Computed values

Crystal; Space group; Functional; Result
tin(IV) fluoride; Cmmm; r²SCAN+rVV10; "bandgap pressure coefficient αP -48.8 meV/GPa; calculated change in band gap per unit volumetric strain 1.34 eV; calculated dE_g^dir/d ln V 2.15 eV; inverse volume compressibility 27.6 GPa"
Cu2PS3; Imm2; r²SCAN; "interband part of Im ε(ω) at a photon energy of 3 eV 7.5; interband part of Im ε(ω) at a photon energy of 5 eV 5.0"
TaS3; P21/m; r²SCAN+rVV10; "interband part of Im ε(ω) at a photon energy of 3 eV 3.3; interband part of Im ε(ω) at a photon energy of 5 eV 14"
TiNbNi2; P4/mmm; r²SCAN; "interband part of Im ε(ω) at a photon energy of 0.5 eV 54; interband part of Im ε(ω) at a photon energy of 0.75 eV 46; interband part of Im ε(ω) at a photon energy of 1 eV 46; interband part of Im ε(ω) at a photon energy of 1.25 eV 35; interband part of Im ε(ω) at a photon energy of 1.5 eV 26; interband part of Im ε(ω) at a photon energy of 2 eV 13"
RbNa2Cu3P2; R-3m; r²SCAN; effective mass of electrons 0.26 m0
ErAuIn; P-62m; r²SCAN; "plasma frequency 3.54 eV; r.m.s. Fermi speed 5.98 ×10⁵ m/s; ρλ 25.0 ×10⁻¹⁶ Ω m²; minimum plasma energy ħω_p 1.80 eV; ωp,max 5.57 eV; product of resistivity and electron mean free path along the most favourable axis 10.8 ×10⁻¹⁶ Ω m²"
NaMgBi; P4/nmm; r²SCAN+rVV10; "me* (∥ ab) 0.069 m0; c-axis electron effective mass 0.093 m0"
SrInSn4; Immm; r²SCAN; density of states at the Fermi level with spin-orbit coupling 0.38 per eV per atom
potassium hexachlorotellurate; P2_1/c; r²SCAN+rVV10; "bandgap pressure coefficient αP -138 meV/GPa; calculated change in band gap per unit volumetric strain 1.96 eV; calculated dE_g^dir/d ln V 0.79 eV; inverse volume compressibility 14.2 GPa"
Ca3Cd3CoO8; R-3m; r²SCAN+U; calculated band gap 1.5 eV
Ba3Ag2Al4; C2/m; r²SCAN; "per-atom electron population of the occupied Ba(5p) states 6.0; EF-referenced center of mass of the occupied Ba 5p partial DOS -13.97 eV; per-atom electron population of the occupied Ag(4d) states 9.8; EF-referenced center of mass of the occupied Ag 4d partial DOS -5.06 eV; per-atom electron population of the occupied Al(3p) states 2.8; EF-referenced center of mass of the occupied Al 3p partial DOS -1.87 eV"
BaPdAl4; Cmcm; r²SCAN; "interband part of Im ε(ω) at a photon energy of 0.5 eV 81; interband part of Im ε(ω) at a photon energy of 0.75 eV 63; interband part of Im ε(ω) at a photon energy of 1 eV 42; interband part of Im ε(ω) at a photon energy of 1.25 eV 34; interband part of Im ε(ω) at a photon energy of 1.5 eV 27; interband part of Im ε(ω) at a photon energy of 2 eV 21"
Zr2VRh5; Pbam; r²SCAN; "per-atom electron population of the occupied Zr(4d) states 2.9; EF-referenced center of mass of the occupied Zr 4d partial DOS -3.21 eV; per-atom electron population of the occupied V(3d) states 3.7; EF-referenced center of mass of the occupied V 3d partial DOS -2.58 eV; per-atom electron population of the occupied Rh(4d) states 8.3; EF-referenced center of mass of the occupied Rh 4d partial DOS -2.95 eV"
FrYbTe2; R-3m; r²SCAN+rVV10; EF-referenced center of mass of the occupied Te 5p partial DOS -1.40 eV
Mn5Ir; Cmmm; r²SCAN; "reflectivity (450 nm) 54 %; reflectivity (550 nm) 55 %; reflectivity (633 nm) 55 %; reflectivity (650 nm) 55 %"
CaIr3P2; C2/m; r²SCAN; volume per atom 16 Å³/atom